Computed values

crystal, theory, remark, result
the Σ21 (111) twist grain boundary in diamond-cubic Si, DFT-PBEsol, not checked against measurements, GB energy 0.526 J/m²
Σ29 (520)[001] symmetric tilt grain boundary in fluorite CoSi2, DFT-PBEsol, not checked against measurements; may include another fault beside the boundary; a lower structure may exist, GB energy 1.218 J/m²
Σ33 (714)[11-2] symmetric tilt grain boundary in CsCl-type NiAl, DFT-r2SCAN, not checked against measurements, "GB energy 1.335 J/m²; excess volume divided by interface area, δV 0.35 Å"
the Σ43 (335)[1-10] symmetric tilt grain boundary in rock-salt TaC, DFT-r2SCAN, not checked against measurements, "GB energy 2.182 J/m²; excess volume divided by interface area, δV 0.21 Å"
the (10-13) twin boundary in WC-type TaN, DFT-r2SCAN, not checked against measurements, "GB energy 2.235 J/m²; excess volume divided by interface area, δV 0.31 Å"
the Σ3 (774)/(558)[1-10] asymmetric tilt grain boundary in bcc Ta, DFT-r2SCAN, this method missed its lab check; may depend on the cell's size, "GB energy 1.319 J/m²; excess volume divided by interface area, δV 0.15 Å"
(11-24) twin boundary in WC-type WC, DFT-r2SCAN, not checked against measurements; a lower structure may exist, "GB energy 3.775 J/m²; excess volume divided by interface area, δV 0.11 Å"
Σ29 (730)[001] symmetric tilt grain boundary in bcc Mo, DFT-r2SCAN, this method missed its lab check, "GB energy 2.242 J/m²; excess volume divided by interface area, δV 0.25 Å"
Σ5 (110)//(7-10) asymmetric [001] tilt boundary in fcc Cu, RPBE, the same calculation in r2SCAN missed its lab check, GB energy 0.846 J/m²
the Σ29 (423)[11-2] symmetric tilt grain boundary in bcc W, DFT-r2SCAN, this method missed its lab check, "GB energy 2.697 J/m²; excess volume divided by interface area, δV 0.27 Å"
fcc Ir Σ3 [1-10] ATGB with (7 7 -11)/(-5 -5 13) planes, DFT-r2SCAN, this method missed its lab check, "GB energy 1.283 J/m²; excess volume divided by interface area, δV 0.30 Å"
(10-11)[1-210] symmetric tilt grain boundary in AlB2-type TiB2, DFT-PBEsol, not checked against measurements, GB energy 3.023 J/m²
Σ67 (337)[1-10] symmetric tilt grain boundary in fluorite NiSi2, DFT-r2SCAN, not checked against measurements; a lower structure may exist; may depend on the cell's size, "GB energy 0.774 J/m²; excess volume divided by interface area, δV 0.17 Å"
Σ59 (7-13)[11-2] symmetric tilt grain boundary in fcc Ag, DFT-r2SCAN, this method missed its lab check, "GB energy 0.581 J/m²; excess volume divided by interface area, δV 0.35 Å"
Σ19 [-111](532) symmetric tilt boundary in face-centred cubic Al, DFT-PBEsol, the same calculation in r2SCAN missed its lab check, GB energy 0.559 J/m²
the Σ19 (116)[1-10] symmetric tilt grain boundary in CsCl-type IrAl, DFT-r2SCAN, not checked against measurements, "GB energy 1.306 J/m²; excess volume divided by interface area, δV 0.43 Å"